{"formula": "Sb4Se3Te2S", "sg": "Pm, monoclinic", "xc": "LDA", "highest Gamma-point phonon wavenumber of the calculated cell [cm-1]": 221.0, "formation energy referenced to the P2/m phases of Sb4Se3Te3 and Sb4Se3S3 [meV per atom]": 19.43}
{"formula": "W4S7Se", "sg": "Cm, monoclinic", "case": "chlorine-for-sulfur substitution (Cl_S) (site 4 of 7), 1 in 14", "xc": "PBE+D3(BJ)", "a [Å]": 25.12, "cell length b [Å]": 3.166, "c-axis lattice parameter [Å]": 5.479, "mean dopant-site bond length (CN = 3) [Å]": 2.524, "per-atom volume change ΔV/V_0 [%]": -0.040}